First-principles data

Task: estimate the DFT (PBEsol) result for InGa2AlSb4 [Amm2] ((100) biaxial strain, ε = -3%).
Answer: strain energy per atom 17.13 meV per atom and average in-plane stress (σ_xx + σ_yy)/2 (tensile > 0) -3.062 GPa

Task: estimate the PET-OMAD-S (machine-learned potential) result for SnHfO3 [R3m] ((0001) biaxial strain, ε = -1.5%).
Answer: strain energy per atom 5.873 meV per atom and average in-plane stress (σ_xx + σ_yy)/2 (tensile > 0) -4.452 GPa

Q: What does r²SCAN+rVV10 give for N [P63/mmc] (+3% uniaxial strain along [11-20])?
A: The strain energy per atom is 0.070 meV per atom and the uniaxial stress (tension positive) is 0.130 GPa.

Q: What does rVV10 give for In3GaSe2S2 [R3m] (+3% [11-20] uniaxial strain)?
A: The strain energy per atom is 4.278 meV per atom and the uniaxial stress (tension positive) is 1.616 GPa.

Task: estimate the PET-OMat-S (machine-learned potential) result for HgZnCdSe3 [Cc] (+1% [010] uniaxial strain).
Answer: strain energy per atom 0.476 meV per atom and uniaxial stress (tension positive) 0.529 GPa

Q: What does MS1 give for Ca3SeC3 [Cmmm] (+0.5% [010] uniaxial strain)?
A: The strain energy per atom is 0.218 meV per atom and the uniaxial stress (tension positive) is 0.825 GPa.

Task: estimate the r2SCAN meta-GGA result for MgZn2O3 [I-4m2] (-2.25% biaxial strain in the (110) plane, other dimensions held).
Answer: strain energy per atom 12.04 meV per atom and average in-plane stress (σ_xx + σ_yy)/2 (tensile > 0) -7.304 GPa

Task: estimate the DFT-LDA result for Cd4ZnSTe4 [R3m] ((11-20) biaxial strain, ε = -1%).
Answer: strain energy per atom 1.545 meV per atom and average in-plane stress (σ_xx + σ_yy)/2 (tensile > 0) -0.809 GPa

Q: What does r²SCAN+D3(BJ) give for AcF2I [P-3m1] (-0.8% [1-100] uniaxial strain)?
A: The strain energy per atom is 0.428 meV per atom and the uniaxial stress (tension positive) is -0.714 GPa.

Q: What does PBEsol+D3(BJ) give for CuAu-ordered GaAlN2 [P-4m2] (+1.12% shear strain between [100] and [001])?
A: The strain energy per atom is 0.689 meV per atom and the shear stress component is 1.822 GPa.

Q: What does r2SCAN meta-GGA give for Mg2NbPd3 [P4/mmm] (+2% biaxial strain in the (100) plane, other dimensions held) (remark: doubtful)?
A: The strain energy per atom is 11.41 meV per atom.

Q: What does MACE-MPA-0 (machine-learned potential) give for Ba3Sc2Cu2O5S2 [I4/mmm] (-1.5% [001] uniaxial strain)?
A: The strain energy per atom is 0.827 meV per atom and the uniaxial stress (tension positive) is -1.041 GPa.

Task: estimate the PET-OMat-S (machine-learned potential) result for Mo2WRu3Ni6 [C2/m] ((001) biaxial strain, ε = -2.4%).
Answer: strain energy per atom 23.61 meV per atom and average in-plane stress (σ_xx + σ_yy)/2 (tensile > 0) -13.07 GPa

Task: estimate the BEEF-vdW result for ZnSiN2 [I-42d] (-1.2% biaxial strain in the (001) plane).
Answer: strain energy per atom 2.684 meV per atom and average in-plane stress (σ_xx + σ_yy)/2 (tensile > 0) -3.347 GPa

Task: estimate the PET-OMAD-S (machine-learned potential) result for PtAg3 [Pm-3m] (ε_biax = +2% in the (111) plane, all other strains zero).
Answer: strain energy per atom 11.71 meV per atom and average in-plane stress (σ_xx + σ_yy)/2 (tensile > 0) 5.612 GPa

Task: estimate the DFT (PBEsol) result for NaCl-type CdS (-0.5% [111] uniaxial strain).
Answer: strain energy per atom 0.146 meV per atom and uniaxial stress (tension positive) -0.449 GPa

Q: What does r2SCAN meta-GGA give for AlB4N3P2 [R3m] (-3% biaxial strain in the (0001) plane)?
A: The strain energy per atom is 30.44 meV per atom and the average in-plane stress (σ_xx + σ_yy)/2 (tensile > 0) is -18.20 GPa.

Q: What does BEEF-vdW give for HgZn2SeTe2 [Imm2] (+0.5% [010] uniaxial strain)?
A: The strain energy per atom is 0.122 meV per atom and the uniaxial stress (tension positive) is 0.236 GPa.

Q: What does r²SCAN+D4 give for NaCuC2 [P4/mmm] (-1% biaxial strain in the (110) plane)?
A: The strain energy per atom is 2.787 meV per atom and the average in-plane stress (σ_xx + σ_yy)/2 (tensile > 0) is -2.727 GPa.

Task: estimate the rigid-ion Morse (force field) result for MgSiO3 post-perovskite [Cmcm] (-2% [010] uniaxial strain).
Answer: strain energy per atom 3.823 meV per atom and uniaxial stress (tension positive) -7.064 GPa

Q: What does r2SCAN meta-GGA give for Zr2Te3SeCl4 [Cm] ([100]–[010] shear strain: +4.5%)?
A: The strain energy per atom is 4.666 meV per atom and the shear stress component is 1.106 GPa.

Task: estimate the r2SCAN meta-GGA result for Mg2Zn2SeTe3 [P-4m2] (+2.25% shear strain between [100] and [001]).
Answer: strain energy per atom 1.050 meV per atom and shear stress component 0.507 GPa

Task: estimate the r²SCAN+D3(BJ)-ATM result for YBS3 [C2/m] ((001) biaxial strain, ε = +2.25%).
Answer: strain energy per atom 7.944 meV per atom and average in-plane stress (σ_xx + σ_yy)/2 (tensile > 0) 3.136 GPa

Task: estimate the PET-OMat-S (machine-learned potential) result for K3Sc3Se2STe3 [Cm] (under uniaxial strain of +1.6% in the [100] direction, other dimensions fixed).
Answer: strain energy per atom 1.514 meV per atom and uniaxial stress (tension positive) 1.031 GPa

Q: What does PET-OMat-S (machine-learned potential) give for Ga2AlBN4 [P-42m] ([100]–[001] shear strain: +2.25%)?
A: The strain energy per atom is 2.718 meV per atom and the shear stress component is 4.007 GPa.

Q: What does SevenNet-0 (machine-learned potential) give for Ba3LaO4 [C2/m] ((001) biaxial strain, ε = -1.5%)?
A: The strain energy per atom is 3.060 meV per atom and the average in-plane stress (σ_xx + σ_yy)/2 (tensile > 0) is -1.602 GPa.

Task: estimate the PET-MAD-S 1.6 (machine-learned potential) result for MoN [P63/mmc] (+1.5% [0001] uniaxial strain).
Answer: strain energy per atom 3.100 meV per atom and uniaxial stress (tension positive) 6.957 GPa

Task: estimate the DFT (PBEsol) result for orthorhombic LaYO3 ((001) biaxial strain, ε = -2.4%).
Answer: strain energy per atom 12.92 meV per atom and average in-plane stress (σ_xx + σ_yy)/2 (tensile > 0) -5.923 GPa

Task: estimate the HSE06 hybrid DFT result for Ti4ZrN4 [I4/m] ((001) biaxial strain, ε = -4.5%).
Answer: strain energy per atom 74.81 meV per atom and average in-plane stress (σ_xx + σ_yy)/2 (tensile > 0) -25.12 GPa

Task: estimate the SCC-DFTB (tight binding) result for Si [C2/m] (-1% [100] uniaxial strain).
Answer: strain energy per atom 0.879 meV per atom and uniaxial stress (tension positive) -1.324 GPa

Q: What does r2SCAN meta-GGA give for Pb2CdS2Se [Cm] (+3% biaxial strain in the (001) plane, other dimensions held)?
A: The strain energy per atom is 11.49 meV per atom and the average in-plane stress (σ_xx + σ_yy)/2 (tensile > 0) is 1.954 GPa.

Task: estimate the LAK result for GaAlB2N4 [Pm] ((010) biaxial strain, ε = -1.5%).
Answer: strain energy per atom 8.916 meV per atom and average in-plane stress (σ_xx + σ_yy)/2 (tensile > 0) -10.62 GPa